First-principles data

According to DD-PBE0 on HSE06 geometries, Mg on Hf's site next to Si on Hf's site in monoclinic HfO2 (space group P21/c) (charge -1, spin 1/2, about C1 symmetry, nucleus: O with 1 O at 2.08 Å and 3 Hf at 2.09 to 2.15 Å, 2.08 Å from the atom with the most spin) (remark: this charge is never the stable one) has a ¹⁷O hyperfine coupling (A_xx + A_yy + A_zz)/3 of -76.5 MHz, an electron–nuclear dipolar coupling constant T for ¹⁷O (A∥ = A_iso + 2T) of -73.0 MHz, a nuclear quadrupole coupling constant of ¹⁷O of -5.72 MHz and an atomic spin population (Voronoi partitioning) of 0.438 electrons.